First-principles data

Ga–N bond oxidation in GaCl2(H2O)-NH2 (GaN cluster model) by aqueous Br2, 3 further explicit waters, etchant at 1 mol/L, multistep oxidation by ωB97M-V/SMD//B3LYP-D4 (remark: this method missed its lab check; no saddle was found, so a constrained structure stands in for it; includes the metal's uptake of water; the metal may hold too few waters) => electronic energy of TS1 (N–Br bond formation) relative to the isolated reactants 40.8 kJ/mol
the aqueous cleavage of the Si-N bond of Si(NH2)2(OH)-NHSiH3 (a cluster model of silicon nitride) by H3PO4, 4 further explicit waters, etchant at 1 mol/L, associative path by ωB97M-V/SMD//B3LYP-D4 (remark: this method missed its lab check; the vibrations don't confirm a saddle) => electronic energy of TS1 (Si–O bond formation) relative to the isolated reactants -69.9 kJ/mol
oxidation of the Si–Si bond in the silicon cluster model Si(SiH3)(OH)2-SiH3 by HO2⁻ in aqueous solution, 1 further explicit water, etchant at 1 mol/L, multistep oxidation by ωB97M-V/SMD//B3LYP-D4 (remark: this method missed its lab check; no saddle was found, so a constrained structure stands in for it; with so few waters the separated reactants lie too high, so the etchant seems too reactive) => electronic energy of TS1 (Si–O bond formation) relative to the isolated reactants -47.2 kJ/mol
the aqueous cleavage of the Ge-Ge bond of Ge(GeH3)(OH)F-GeH3 (a cluster model of germanium) by HF2⁻, 3 further explicit waters, etchant at 1 mol/L, associative path by ωB97M-V/SMD//B3LYP-D4 (remark: this method missed its lab check; the vibrations don't confirm a saddle) => ΔEel(separated reactants → TS1, Ge–F formation + 2 H transfers) -26.1 kJ/mol
Si-O scission by HO2⁻(aq) (no O-O scission in the anion, SiO2 modeled as the cluster Si(OSiH3)3-OH), 3 further explicit waters, etchant at 1 mol/L, associative path by ωB97M-V/SMD//B3LYP-D4 (remark: this method missed its lab check) => electronic energy of TS1 (Si–O bond formation) relative to the isolated reactants -47.3 kJ/mol, ΔE_elec of the first intermediate (adduct) vs. separated reactants -78.9 kJ/mol, electronic energy change from the isolated reactants to transition state 2 (hydrogen transfer) -16.3 kJ/mol, electronic energy of the adduct intermediate IM2 with respect to the separated reactants -17.2 kJ/mol, electronic energy change from the separated reactants to transition state 3 (Si-O bond dissociation) -11.1 kJ/mol
cleavage of the Al–O bond of [Al(OH)3-OSi(OH)3]⁻ (a cluster model for aluminum silicate) by HF2⁻ in water, 3 further explicit waters, etchant at 1 mol/L, a path on which the metal first binds the new group by ωB97M-V/SMD//B3LYP-D4 (remark: this method missed its lab check; continuum solvation is poor at so high a charge; includes the metal's uptake of water; the metal may hold too few waters; forms with a further bridge, which can be much lower, were left out) => Eel(TS1) − Eel(separated reactants) for Al–F bond formation with H transfer -47.6 kJ/mol
In–P bond oxidation in In(OH)2(H2O)-PH2 (InP cluster model) by aqueous H2O2, 2 further explicit waters, etchant at 1 mol/L, multistep oxidation by ωB97M-V/SMD//B3LYP-D4 (remark: this method missed its lab check; probably too high, as this functional overestimates saddles with a long O-O bond; includes the metal's uptake of water; the metal may hold too few waters) => electronic energy of the first transition state relative to the separated reactants (P-O forms, O-O breaks and H transfer) 70.4 kJ/mol